compound & case & theory & remark & result \\
\hline
regular Ga-O bond near the interface of amorphous Al2O3 on β-Ga2O3(-201) & 1.8 Å into the β-Ga2O3 from interface 1, total charge 0, reaction: Ga-O + H2 → Ga-H + H-O & r²SCAN+rVV10 + transition-state theory with a kT/h prefactor & one path at one site in one model; an end point may not be fully relaxed; the reactants have a lower arrangement; not checked against measurements & log10 of the ZPE-corrected forward rate constant in s⁻¹ at 125 °C -1.0; log10 of the ZPE-corrected forward rate constant in s⁻¹ at 400 °C 4.9 \\
gaseous NiF & name: nickel monofluoride & ωB97M-V//ωB97X-D3(BJ) & not checked against measurements & vertical ionisation energy (VIE) 9.35 eV; first adiabatic ionization energy 9.22 eV \\
ZrO2 in the tetragonal P42/nmc phase with 12.5% aluminum and 12.5% tantalum substitution on the cation sublattice & stress-free, one quasi-random Zr24Al4Ta4O64 cell & HSE06 on r²SCAN+rVV10 geometries & not checked against measurements; the tetragonal cell is distorted, and is tetragonal only on average & computed energy band gap (counting any defect levels) 5.3 eV \\
monoclinic HfO2(-111) hydroxylated to 2.3 bridged and 2.3 terminal OH groups/nm² & C atom (bonded to 2 H, C and Ga, and to Hf of the surface) of intact adsorbed GaEt3, coverage 0.76 per nm² & HSE06 ΔSCF on r²SCAN+rVV10 geometries & not checked against measurements & core-level C 1s binding-energy shift (relative to C bonded to 2 H, C and Ga in gaseous GaEt3) -1.19 eV \\